With RPA@r2SCAN, we obtain for rhombohedral K2 Rb2 Se1 Te1 (R3m) an energy of mixing from Rb4SeTe and K4SeTe in the R-3m structure of 8.668 meV/atom.